Computed values

crystal & symmetry & method & result \\
\hline
Rh2FeSn & Fm-3m & r²SCAN+SOC & orbital magnetic moment of rhodium with spins along [1 1 −1] 0.033 μ_B; orbital magnetic moment of iron with spins along [1 1 −1] 0.057 μ_B; orbital magnetic moment of rhodium with spins along [1 −1 0] 0.025 μ_B; orbital magnetic moment of iron with spins along [1 −1 0] 0.048 μ_B \\
UOs4B4 & I41/acd & r²SCAN & electric field gradient Vzz at Os 11.3 ×10²¹ V/m²; electric field gradient asymmetry η at the osmium nucleus 0.49; unsigned quadrupole coupling constant (QCC) of Os 236 MHz; highest ν_NQR(Os) 123 MHz; electric field gradient asymmetry η at the boron nucleus 0.37 \\